First-principles data

Crystal & Symmetry & System & Functional & Remark & Result & lab value \\
\hline
triclinic Al3Ga7 & P-1, #2 & Ga-site Ge (site 4 of 4), 1 in 28 & DFT-HSE06 & doubtful: the cells may differ in a second way, such as a distortion that only some of them made, so their differences needn't come from the stated change & near-Fermi-level density of states (DOS, window half-width ≈ 0.4 eV) 0.323 states/eV per atom & - \\
orthorhombic Al5CuPtSr & Imm2, #44 & neutral Al self-interstitial, 32-atom cell & DFT-r2SCAN & - & near-Fermi-level density of states (DOS, window half-width ≈ 0.4 eV) 0.280 states/eV per atom & - \\
rhombohedral Pd5Pt3 & R-3m, #166 & Pd-site Au (site 3 of 3), 1 in 20 & DFT-PBEsol & - & near-Fermi-level density of states (DOS, window half-width ≈ 0.4 eV) 1.592 states/eV per atom & - \\
cubic GaRhV6 & Pm-3, #200 & Rh-site Au, 1 in 4 & TM & - & near-Fermi-level density of states (DOS, window half-width ≈ 0.4 eV) 1.156 states/eV per atom & - \\
tetragonal IrRhW2 & I4/mmm, #139 & neutral Ir vacancy, 32-atom cell & DFT-PBEsol & - & near-Fermi-level density of states (DOS, window half-width ≈ 0.4 eV) 0.588 states/eV per atom & - \\
monoclinic O8Ru3Ti & P2/m, #10 & neutral O vacancy (site 4 of 4), 48-atom cell & DFT-HSE06 & - & near-Fermi-level density of states (DOS, window half-width ≈ 0.4 eV) 0.236 states/eV per atom & - \\
tetragonal Pd2Pt9Ru & P4/mmm, #123 & Pt-site Au (site 1 of 4), 1 in 18 & DFT-HSE06 & - & near-Fermi-level density of states (DOS, window half-width ≈ 0.4 eV) 1.021 states/eV per atom & - \\
cubic Ga2LaSc & Fm-3m, #225 & neutral Ga vacancy, 32-atom cell & DFT-HSE06 & - & near-Fermi-level density of states (DOS, window half-width ≈ 0.4 eV) 0.454 states/eV per atom & - \\
cubic Mo5Ta3 & Im-3m, #229 & neutral Mo vacancy (next to 8 Mo), 32-atom cell & MGGAC & - & near-Fermi-level density of states (DOS, window half-width ≈ 0.4 eV) 0.683 states/eV per atom & - \\
cubic IrNiV6 & Pm-3, #200 & Ir-site Cu, 1 in 4 & r²SCAN+rVV10 & - & near-Fermi-level density of states (DOS, window half-width ≈ 0.4 eV) 1.052 states/eV per atom & - \\
rhombohedral AgMg4Pd2Rh & R-3m, #166 & neutral Ag antisite on the Pd site, 32-atom cell & DFT-r2SCAN & - & near-Fermi-level density of states (DOS, window half-width ≈ 0.4 eV) 0.384 states/eV per atom & - \\
tetragonal RuTa2W2 & I4/mmm, #139 & neutral Ru antisite on the Ta site, 25-atom cell & DFT-HSE06 & - & near-Fermi-level density of states (DOS, window half-width ≈ 0.4 eV) 0.457 states/eV per atom & - \\
tetragonal NbRh & P4/mmm, #123 & Nb-site In, 6.25% In & WC & - & near-Fermi-level density of states (DOS, window half-width ≈ 0.4 eV) 0.838 states/eV per atom & - \\
cubic CHfN3Zr3 & Pm-3m, #221 & neutral N vacancy, 32-atom cell & HISS & - & near-Fermi-level density of states (DOS, window half-width ≈ 0.4 eV) 0.248 states/eV per atom & - \\
Sc6PtBi2 & P31m & neutral Bi vacancy, 27-atom cell & HISS & - & near-Fermi-level density of states (DOS, window half-width ≈ 0.4 eV) 0.768 states/eV per atom & - \\
LaRh6Si3Sb & P-6m2 & Ge substituting for Si, 1 in 9 & DFT-HSE06 & - & near-Fermi-level density of states (DOS, window half-width ≈ 0.4 eV) 0.291 states/eV per atom & - \\
δ1-molybdenum mononitride & - & Mo-site Na, 1 in 27 & DFT-PBEsol & - & near-Fermi-level density of states (DOS, window half-width ≈ 0.4 eV) 0.498 states/eV per atom & - \\
tetragonal Ag2Al5 & I4/mmm, #139 & neutral Al vacancy (next to 8 Ag and 4 Al), 35-atom cell & MS-B86bl & doubtful & near-Fermi-level density of states (DOS, window half-width ≈ 0.4 eV) 0.320 states/eV per atom & - \\
Mg3Y3IrCuZn & P3 & - & N12 & - & near-Fermi-level density of states (DOS, window half-width ≈ 0.4 eV) 0.788 states/eV per atom & - \\
Fe3Ni13 & P-6m2 & - & optB88-vdW & - & near-Fermi-level density of states (DOS, window half-width ≈ 0.4 eV) 1.085 states/eV per atom; spin polarisation of the electronic states near the Fermi level -55.13 %; maximum local spin moment 2.758 μ_B & - \\
Pt2Al3 & P-3m1 & Bi substituting for Pt, 1 in 12 & DFT-HSE06 & - & near-Fermi-level density of states (DOS, window half-width ≈ 0.4 eV) 0.196 states/eV per atom & - \\
rhombohedral Ir4Ni & R-3m, #166 & - & WC & - & near-Fermi-level density of states (DOS, window half-width ≈ 0.4 eV) 1.163 states/eV per atom & - \\
triclinic Mo3Se7TeTi & P1, #1 & Se-site Bi (site 3 of 7), 1 in 14 & HSE06+D3(BJ) & - & near-Fermi-level density of states (DOS, window half-width ≈ 0.4 eV) 0.301 states/eV per atom & - \\
monoclinic CaGa5Ru2 & C2/m, #12 & - & HISS & - & near-Fermi-level density of states (DOS, window half-width ≈ 0.4 eV) 0.307 states/eV per atom & - \\
corundum-type Ti2O3 & R-3c & Sc substituting for Ti, 1 in 16 & r²SCAN+rVV10 & - & near-Fermi-level density of states (DOS, window half-width ≈ 0.4 eV) 0.428 states/eV per atom & - \\
trigonal In9Zr2 & P-3m1, #164 & - & DFT-PBEsol & - & near-Fermi-level density of states (DOS, window half-width ≈ 0.4 eV) 0.441 states/eV per atom & - \\
Zr5Cu3 & P4/mmm & neutral Zr vacancy (site 3 of 3), 32-atom cell & DFT-PBEsol & - & near-Fermi-level density of states (DOS, window half-width ≈ 0.4 eV) 0.973 states/eV per atom & - \\
Sr5Al6 & P-6m2 & Ba substituting for Sr (14-fold site), 1 in 20 & r²SCAN+SOC & - & near-Fermi-level density of states (DOS, window half-width ≈ 0.4 eV) 0.549 states/eV per atom & - \\
Zr5Te6 & P-3m1 & K substituting for Zr (site 1 of 4), 1 in 15 & DFT-PBEsol & - & near-Fermi-level density of states (DOS, window half-width ≈ 0.4 eV) 0.687 states/eV per atom & - \\
orthorhombic As3Ba2Pd3 & Immm, #71 & Ba-site Ca (next to 8 As and 6 Pd), 1 in 8 & DFT-PBEsol & - & near-Fermi-level density of states (DOS, window half-width ≈ 0.4 eV) 0.380 states/eV per atom & - \\
cubic neptunium phosphide (NpP) & Pm-3m, #221 & - & DFT-r2SCAN & - & near-Fermi-level density of states (DOS, window half-width ≈ 0.4 eV) 1.026 states/eV per atom; spin polarisation of the electronic states near the Fermi level 87.31 %; maximum local spin moment 3.656 μ_B & NpP (NaCl type, Fm-3m): ordered moment 2.3 μB (for Np, larger of two moments in 3+3- structure) \\
trigonal CGe14Sn & P3m1, #156 & neutral C self-interstitial, 48-atom cell & r²SCAN+SOC & - & near-Fermi-level density of states (DOS, window half-width ≈ 0.4 eV) 0.085 states/eV per atom & - \\